Simulation summary

Y7Pd2Te2 [Imm2]; r²SCAN+rVV10 (remark: the magnetic order is undecided); maximum local magnetic moment: 0.05 μ_B; spontaneous magnetization: 0.02 T; absolute spin polarisation at the Fermi level: 11 %; magnetic energy difference ΔE = E_other − EFM (lowest-energy other order): 2 meV per magnetic atom
NbCoRu [P6_3/mmc]; r2SCAN; maximum local magnetic moment: 0.65 μ_B; spontaneous magnetization: 0.00 T; absolute spin polarisation at the Fermi level: 0.00 %; magnetic energy difference ΔE = E_other − EFM (lowest-energy other order): -7 meV per magnetic atom
Ni5ZrO4(BO3)2 [Pnma]; r²SCANh; maximum local magnetic moment: 1.69 μ_B; spontaneous magnetization: 0.00 T; magnetic energy difference ΔE = E_other − EFM (lowest-energy other order): -17 meV per magnetic atom
Fe7Pd6 [Pbam]; r2SCAN; maximum local magnetic moment: 3.08 μ_B; spontaneous magnetization: 1.48 T; absolute spin polarisation at the Fermi level: 48 %; magnetic energy difference ΔE = E_other − EFM (lowest-energy other order): 68 meV per magnetic atom